Compound  Space group  Case  Functional  Remark  Ionisation energy [eV]  experiment
gallium vanadium oxide (GaVO4)  C2/m  (001) surface plane, terminated by 2 O, with GaO beneath, from the bulk band edges  r2SCAN meta-GGA  -  7.38  -
hafnium nickel ruthenium antimonide (Hf2NiRuSb2)  I-42d  (101) surface plane, HfSb-terminated, with Ru, HfSb and Ru beneath, from the bulk band edges  r2SCAN meta-GGA  -  4.24  -
rock-salt NaH  -  (210) surface plane, terminated by half a plane of NaH, with NaH beneath, from the bulk band edges  r2SCAN meta-GGA  -  4.64  -
CrCaP2O7  P-1  (101) surface plane, terminated by half a plane of O, with Cr beneath, from the bulk band edges  HSE06 hybrid DFT  -  6.17  -
NaH2AsO4·H2O  P2_1/m  (10-1) surface plane, O-terminated, with H and H beneath, from the bulk band edges  r2SCAN+rVV10  -  8.12  -
ZnTlPO4  P2_1  (101) surface plane, O-terminated, with Tl2O beneath, from the bulk band edges  HSE06 hybrid DFT  -  6.98  -
Na2K4Si6O15  C2/c  (100) surface plane, terminated by half a plane of K, with O beneath, from the bulk band edges  r2SCAN meta-GGA  -  5.26  -
Cu2SiSe3  Cc  (13-3) surface plane, Cu2SiSe3-terminated, with Cu2SiSe3 beneath, from the bulk band edges  r2SCAN meta-GGA  -  5.21  -
Cs2KFeF6  Fm-3m  (100) surface, ending in KFeF4 over F, from the bulk band edges  HSE06 hybrid DFT  -  7.95  -
Ca2GeB2O7  P-421m  (101) surface, ending in O (out of BO3) over Ca, BO2 (out of BO3) and GeO, from the bulk band edges  HSE06 hybrid DFT  -  7.60  -
SrAgSeF  P4/nmm  (101) surface, ending in Se over AgF, from the bulk band edges  r2SCAN meta-GGA  -  5.45  -
barium magnesium antimonide (BaMg2Sb2)  P-3m1  (10-10) surface plane, terminated by half a plane of Ba, with MgSb beneath, from the bulk band edges  r2SCAN+rVV10  -  3.09  -
scheelite-type ReRbO4  -  (101) surface plane, O-terminated, with O, Re and O beneath, from the bulk band edges  HSE06 hybrid DFT  -  9.83  -
Ag2AsPSe4  P1  (1-10) surface plane, Ag-terminated, with Se beneath, from the bulk band edges  HSE06 hybrid DFT  -  5.95  -
PbSe  Cmcm  (001) surface, ending in PbSe over PbSe, from the bulk band edges  r2SCAN+rVV10  -  4.94  -
Na6(PO4)2·H2O  C2/c  (101) surface, ending in NaO over Na, from the bulk band edges  HSE06 hybrid DFT  -  6.69  -
wolframite-type MoMnO4  P2/c  (001) surface plane, O-terminated, with O beneath, from the bulk band edges  HSE06 hybrid DFT  -  7.58  -
BaAg2MgV2O8  P-3  (11-20) surface, ending in half a plane of O over half a plane of O and O, from the bulk band edges  r2SCAN meta-GGA  -  6.41  -
α-PbO2-type GeO2  -  (010) surface plane, terminated by 2 O, with Ge beneath, from the bulk band edges  r2SCAN meta-GGA  -  8.27  -
lead aluminum oxide (PbAl2O4)  Ama2  (010) surface plane, terminated by 2 Al, with 3 O beneath, from the bulk band edges  HSE06 hybrid DFT  -  7.65  -
tungsten oxide (WO3)  P2_1/c  (001) surface plane, O-terminated, with WO2 beneath, from the bulk band edges  HSE06 hybrid DFT  -  9.06  -
manganese fluoride (MnF5)  P2_1  (021) surface plane, F-terminated, with F beneath, from the bulk band edges  HSE06 hybrid DFT  The electron affinity lies outside the usual range, so it may be wrong  11.44  -
titanium platinum bismuth antimonide (Ti3Pt4Bi2Sb2)  I-42m  (110) surface plane, TiPt2Sb2-terminated, with Pt beneath, from the bulk band edges  HSE06 hybrid DFT  -  4.85  -
delta′-SrSiO3  -  (001) surface plane, O-terminated, with SrO beneath, from the bulk band edges  HSE06 hybrid DFT  -  7.51  -
SrSc2O4  Cmcm  (100) surface, ending in SrSc2O4 over SrSc2O4, from the bulk band edges  HSE06 hybrid DFT  -  6.11  -
SnS  Cmcm  (021) surface, ending in Sn over S, from the bulk band edges  HSE06 hybrid DFT  -  5.01  SnS (Pnma): ionisation energy = 4.71 eV (single crystal, 300 K, XPS)
Cu2InBSe4  I-4  (102) surface, ending in half a plane of Se over Cu2InBSe2, from the bulk band edges  r2SCAN meta-GGA  -  5.07  -
RuSeS  P2_13  (100) surface plane, SeS-terminated, with Ru beneath, from the bulk band edges  HSE06 hybrid DFT  -  5.86  -
Sc2V3O8  P-1  (01-1) surface, ending in O over O and ScV, from the bulk band edges  HSE06 hybrid DFT  -  5.83  -
type-I clathrate Si  Pm-3n  (110) surface plane, Si-terminated, with Si and 2 Si beneath, from the bulk band edges  r2SCAN meta-GGA  -  5.64  Si (Fd-3m): ionisation energy = 5.3 eV (single crystal, (110) face, clean reconstructed surface)
magnesium zinc zirconium oxide (MgZnZrO4)  Imma  (001) surface plane, Zn-terminated, with 2 O beneath, from the bulk band edges  r2SCAN meta-GGA  -  6.31  -
yttrium aluminum nitride (YAl7N8)  Cm  (021) surface plane, YAl3N4-terminated, with N beneath, from the bulk band edges  r2SCAN meta-GGA  -  4.28  -